At the HISS level, V_O defect in amorphous Ga-Zn oxide, Ga/Zn = 5/1 (EF = E_CBM, μ = ½E(O2)) (remark: a learned potential made the glass; not checked against measurements) shows a SD over samples of the formation energy at the ground-state site, q = +2 of 0.25 eV.